Calculated properties

Crystal  Space group  System  Method  Remark  Result
Ti2VCo3  P3m1  at 6 GPa  LDA  -  magnetic moment per atom 0.10 Bohr magnetons per atom
Ti2GaAl  P4/mmm  +3% uniaxial strain along [110]  PBE  -  average volume per atom 16.2 A^3/atom
AlIn3P2As2  Pmm2  -  PBE  -  calculated lowest direct bandgap 0.369 eV
W2Mo2Se7Te  P3m1  -  PBE+D3(BJ)  -  average volume per atom 20.2 A^3/atom
CdO  P42/mnm  -  PBEsol  -  wavenumber of the lowest-lying optical phonon at the Brillouin zone centre (negative if imaginary) 24.50 cm^-1
AlScBi2O6  P4/mmm  -  PBEsol  doubtful  directionally averaged hole effective mass (harmonic mean) 1.324 m0
FePtNi  P3m1  -1.5% biaxial strain in the (0001) plane  PBEsol  -  magnetic moment per atom 1.25 Bohr magnetons per atom
Ga2YScN4  R3m  in the ScInGa2N4 lattice  PBE  -  avg. NN distance r_NN 2.201 Å; mean Y-site bond distance (CN = 6) 2.328 Å
ZrSe2  -  two-dimensional structure, in-plane uniaxial ε = +3%, ⊥ shortest lattice translation  PBEsol  -  strain-induced change in total energy 7.162 meV per atom; σ_2D (uniaxial, tensile positive) 1.877 N/m
PtS2  -  sheet, on the lattice of PtSe2  PBE  -  electron affinity 4.87 eV
Au2InSnSb2  R3m  -  r2SCAN+rVV10  -  calculated VBM–CBM gap 0.00 eV
Sn4RuCo  P4/mmm  -  PBEsol  -  wavenumber of the lowest-lying optical phonon at the Brillouin zone centre (negative if imaginary) 74.69 cm^-1
ordered Ge0.5Si0.5O2  Cmmm  -  PET-MAD-S 1.6 (machine-learned potential)  without LO-TO splitting  top zone-centre optical mode 888 cm^-1
IrMgP2  R3m  -  SevenNet-l3i5 (machine-learned potential)  without LO-TO splitting  top zone-centre optical mode 448 cm^-1
RuHfSr2O6  I4/m  (001)-plane biaxial strain: -1%  MACE-MPA-0 (machine-learned potential)  -  strain-induced change in total energy 2.136 meV per atom; average of the two in-plane principal stresses (tension taken as positive) -2.601 GPa
Au4Zr  Pnma  sheared by +1.12% between the [100] and [010] axes  EAM (force field)  -  strain-induced change in total energy 0.141 meV per atom; shearing stress 0.199 GPa